| formula | space group | theory | remark | result |
|---|---|---|---|---|
| Ca₄As₂Te | Fd-3m | HSE06 | - | theoretical band gap 2.1 eV |
| InMgLaSe₃ | Cmcm | r2SCAN+rVV10 | elastically unstable | elastic constant (C44) -2.0 GPa; elastic constant (C55) 26.4 GPa; elastic constant (C66) 16.5 GPa |
| PdRh₂V | P4/mmm | r2SCAN | - | states at the Fermi level per eV per atom of its element (V 3d) 1.05; states at the Fermi level per eV per atom of its element (Rh 4d) 0.96; states at the Fermi level per eV per atom of its element (Pd 4d) 0.60 |
| ZnAu₅Mg₂ | Pbam | r2SCAN | - | states at the Fermi level per eV per atom of its element (Au 5d) 0.063; states at the Fermi level per eV per atom of its element (Zn 3d) 0.006 |
| Sn₅TeSe₅ | C2/m | r2SCAN+rVV10 | - | states at the Fermi level 0.42 per eV per atom |
| CaTeO₄ (calcium tellurate) | I4₁/a | r2SCAN | - | elastic constant (C11) 164 GPa; elastic constant (C12) 73.0 GPa; elastic constant (C13) 45.4 GPa; elastic constant (C33) 133 GPa; elastic constant (C44) 33.5 GPa; elastic constant (C66) 50.7 GPa |
| La2PdPt3Ga2 | P3m1 | r2SCAN | - | electrons per atom (filled shells, La 5d) 2.0; band centre from the Fermi level (filled shells, La 5d) -2.89 eV; electrons per atom (filled shells, La 4f) 0.2; band centre from the Fermi level (filled shells, La 4f) -2.41 eV; electrons per atom (filled shells, Pd 4d) 9.3; band centre from the Fermi level (filled shells, Pd 4d) -3.28 eV |
| CuTi₈Sb₂ | C2/m | r2SCAN | - | electrons per atom (filled shells, Sb 5p) 3.8; band centre from the Fermi level (filled shells, Sb 5p) -4.14 eV |